Formula; Space group; System; Theory; Result
V2MoCo; Fm-3m; -; r²SCAN+rVV10; "density of states within about 0.4 eV of the Fermi level 0.767 states/eV per atom; spin polarisation near the Fermi level 43.53 %; largest spin moment on one atom 1.333 μB"
Nb10Si6C; P-31m; neutral Nb vacancy (site 2 of 3), 34-atom cell; r²SCAN+D3(BJ); density of states within about 0.4 eV of the Fermi level 0.429 states/eV per atom
Nb5Cu4Si4; I4/m; -; r2SCAN; density of states within about 0.4 eV of the Fermi level 0.315 states/eV per atom
NbIr7; Fm-3m; Ag substituting for Ir (next to 12 Ir), 1 in 28; r²SCAN+SOC; density of states within about 0.4 eV of the Fermi level 0.705 states/eV per atom
Pt5Zn3; Cmmm; -; r2SCAN; density of states within about 0.4 eV of the Fermi level 0.477 states/eV per atom
CaCuBi; P31m; neutral bismuth-on-calcium antisite defect, 27-atom supercell; PBEsol; density of states within about 0.4 eV of the Fermi level 0.234 states/eV per atom
Pd7Au6Sn3; P4/mmm; neutral Sn vacancy (next to 12 Pd), 32-atom cell; HSE06; density of states within about 0.4 eV of the Fermi level 0.277 states/eV per atom
1T-silicon ditelluride; P-3m1; lead atom occupying a silicon lattice site, substituted fraction x = 1/9; rev-vdW-DF2; density of states within about 0.4 eV of the Fermi level 0.510 states/eV per atom